DFT results

Formula, Space group, Case, Method, Remark, Result
MgPbPt6O8, "Pm-3, #200", -, DFT-LDA, doubtful: it includes the strain energy of another functional's geometry, E_form -0.93 eV/atom
HfVO4, Cmmm, at 8 GPa, GGA-PBEsol, -, calculated E_g 0.00 eV